Simulation summary

Calculations on AgMgGaSe3 (Cc) with r²SCAN yield a computed band gap of 1.28 eV.

Calculations on hexagonal ErGaO3 with r2SCANh (remark: 4f levels left out) yield a computed band gap of 4.58 eV.